At the PBEsol+DMFT level, Ti2V2GaS8 (space group Imm2) shows a largest lasting magnetic moment of any d shell in the paramagnetic regime of 2.240 μB and a largest unscreened (instantaneous) d-shell local moment of 2.631 μB. According to PBEsol+DMFT, Rh2Ni2AsP (space group P4mm, No. 99) has a largest lasting magnetic moment of any d shell in the paramagnetic regime of 0.018 μB and a largest unscreened (instantaneous) d-shell local moment of 1.193 μB.